BrIn₃O₄ (#123)
functional: DFT (PBE)
formation energy per atom: -1.18 eV/atom